Task: estimate the PBEsol ΔSCF on r2SCAN+rVV10 geometries result for a surface Pd atom (bonded to 9 Pd, and to F of the adsorbate; level with the adsorbate-free surface's top heavy atom; one of 3 alike) beside reacted NF3 (split into F2N (on Pd) and F (on Pd)) on clean Pd(111) surface (at a coverage of 0.95/nm²) (remark: its lab check passed, but had no case like this; other products may be lower).
Answer: Pd 3d5/2 binding energy (referenced to the Fermi level, calibrated to one measured line) 334.83 eV and Pd 3d5/2 core-level shift with respect to the substrate line -0.26 eV